First-principles data

4H-CSi (P63mc), Cr substitutional on Si (CrSi), 4H polytype, hexagonal (h) Si site, neutral, 2 unpaired electrons, averaged over directions by HSE06 (partly with r2SCAN force constants) + T-matrix and Boltzmann transport (remark: the same calculation in r2SCAN missed its lab check; leaves out scattering by the defect's spin or reorientation; from a small supercell, whose images affect the defect strongly) → lattice thermal conductivity (LTC) with 1 × 10^17 defects/cm^3 at T = 300 K 471 W/(m K), κ_ph (T = 300 K, n_def = 1 × 10¹⁸ cm⁻³) 463 W/(m K), lattice heat conductivity for 1 × 10¹⁹ defects per cubic centimeter at 300 K 412 W/(m K), lattice heat conductivity for 1 × 10²⁰ defects per cubic centimetre at 300 K 264 W/(m K), phonon thermal conductivity at 300 K and a defect density of 1 × 10²¹ cm⁻³ 124 W/(m K)